ZrTi2Os3 [P-3m1] was studied in r2SCAN (remark: doubtful: it includes the strain energy of another functional's geometry), where its E_form equals -0.72 eV/atom.